Calculated properties

| Compound | System | Method | Remark | ¹¹⁹Sn isotropic hyperfine parameter [MHz] | Anisotropic ¹¹⁹Sn hyperfine coupling constant b (A∥ = a + 2b) [MHz] |
|---|---|---|---|---|---|
| rutile tin dioxide | substitutional zinc on the tin site (ZnSn), charge -1, spin 1/2, about Cs symmetry, nucleus: Sn with 6 O at 2.00 to 2.13 Å, 2.13 Å from the atom with the most spin | r2SCAN on HSE06 geometries | the isotropic part lacks core polarization | 155 | 5.23 |